We ran HSE on ZrRuSb (F-43m) and found that its computed bandgap energy is 0.00 eV.
When a neutral Pt-site vacancy (VPt) in monoclinic IrLa8Pt2Ru (P2/m) (24-atom cell) is calculated with r²SCAN, the mean density of states in a window of roughly ±0.4 eV centred on EF is 1.089 states/eV per atom.
When neutral antisite Zn on the Sn sublattice (ZnSn) in orthorhombic ScSnZn (Pnma) (24-atom cell) is calculated with HSEsol, the mean density of states in a window of roughly ±0.4 eV centred on EF is 0.422 states/eV per atom.
When monoclinic AsLa12PS10 (C2/m) is calculated with MVS, the mean density of states in a window of roughly ±0.4 eV centred on EF is 0.474 states/eV per atom.
We ran RS-DDH on Ni at the Ge position (NiGe) (6-fold site) in orthorhombic CaGe2O5 (Pbam) (1 in 8) and found that its computed maximum bandgap in the neighbourhood of the Fermi energy is 3.961 eV and its computed energy separation between the highest filled and lowest empty states is 3.961 eV.
When Pb at the Sb position (PbSb) in cubic Hf6InSb (Pm-3) (1 in 4) is calculated with r²SCAN, the substitution energy E_sub is 0.91 eV.
We ran rev-vdW-DF2 on Ca at the Ag position (CaAg) in delafossite AgInO2 (R-3m) (1 in 7) (remark: doubtful: it includes the strain energy of another functional's geometry) and found that its substitution energy E_sub is -3.49 eV.
When the (010) face of orthorhombic F3Tl (Pnma) (7.1 Å film) is calculated with vdW-DF-cx, the electron affinity is 7.45 eV.
We ran HSE on the (100) face of monoclinic As2O8SiSr (C2/m) (3.9 Å film) (remark: doubtful: it includes the strain energy of another functional's geometry) and found that its surface energy is 2.01 J m-2.
We ran LDA on monoclinic O3Sn2 (C2/m) and found that its atomic volume is 14.7 A^3/atom.
We ran r²SCAN on tetragonal Ir4Ni4Pd (I4/mmm) and found that its atomic volume is 12.9 A^3/atom.
We ran r²SCAN on monoclinic AlAsGa2S3 (Cm) and found that its G_Hill is 28.28 GPa, its VRH Young's modulus is 70.20 GPa, its Poisson's ratio from the Hill-averaged bulk and shear moduli is 0.241, its speed of sound (longitudinal, polycrystalline) is 4.823 km s⁻¹, its polycrystalline transverse sound velocity is 2.817 km s⁻¹ and its Debye temperature from elastic constants is 329.7 K.
We ran r²SCAN+D3(BJ) on a sheet of SnZrBr6 (C2/m) (1 layer) and found that its electron effective mass m* is 0.69 m_0.
We ran r²SCAN on a neutral Mn-on-Co antisite (next to 6 Fe and 2 Mn) in MnFe5Co6 (Immm) (24-atom cell) and found that its mean density of states in a window of roughly ±0.4 eV centred on EF is 0.340 states/eV per atom, its spin polarisation in the vicinity of the Fermi level is -18.54 %, its total magnetization of the cell is 58.09 μ_B and its maximum local spin moment is 3.412 μ_B.
We ran r²SCAN+rVV10 on hexagonal Co3Ni2Pd (P-6m2) (remark: doubtful: it includes the strain energy of another functional's geometry) and found that its ΔHf is 0.07 eV per atom.
When tetragonal CaSe2Y (P4/mmm) is calculated with r²SCAN-L, the mean density of states in a window of roughly ±0.4 eV centred on EF is 0.319 states/eV per atom.
When a neutral S vacancy (site 1 of 2) in Y8C3NS4 (R-3m) (32-atom cell, from the pure elements) is calculated with SOGGA (remark: doubtful: it includes the strain energy of another functional's geometry), the ΔEf is 4.75 eV.
In experiments on BFe (Pnma), the work function is 3.6 eV. We ran r²SCAN on the (001) face of β-BFe (Pnma) (5.9 Å film) (remark: doubtful) and found that its work function φ is 4.67 eV.
When Si at the Al position (SiAl) (next to 3 Al, 3 Co, 3 Cu and 2 Ir) in monoclinic Al5Co2Cu2Ir (C2/m) (1 in 15) is calculated with r²SCAN, the substitution energy E_sub is -0.03 eV.
We ran r²SCAN on Ba4TeSeH4 (Cmmm) and found that its bulk modulus K is 34 GPa.
When RuCo2Cu (I-4m2) is calculated with MACE-MPA-0 (machine-learned potential), the atomic volume is 12.0 A^3/atom.
We ran MACE-MPA-0 (machine-learned potential) on Cu at the Mg position (CuMg) in inverse spinel In2MgO4 (Imma) (1 in 4) and found that its substitution energy E_sub is 4.98 eV.
When the (010) face of orthorhombic KLi2Sb (Pmmn) (14.0 Å film) is calculated with HSE, the surface energy is 0.36 J m-2.
We ran HSE12s on cubic LaRu4Y (F-43m) and found that its mean density of states in a window of roughly ±0.4 eV centred on EF is 0.601 states/eV per atom.